Simulation summary

r2SCAN+SOC predicts that LaPt₄Pd (space group P6̄m2) has an enthalpy of formation of -0.78 eV per atom.